At the r²SCAN+rVV10//rev-vdW-DF2 level, H2O adsorbed on a (10-15) ruthenium surface already carrying 1.8 ethylcyclopentadienyl ligands per square nanometer (surface cell area 1.69 nm²) (remark: the same calculation in rev-vdW-DF2 missed its lab check on clean surfaces; the clean surface's cell may differ in width) shows a change in adsorption energy from the clean surface (positive if weaker) of 0.15 eV.